DFT results

[DFT-PBE] PbTi₂HfO₆ (space group P4/mmm): density of states within about 0.2 eV of the Fermi energy = 0.332 states/eV per atom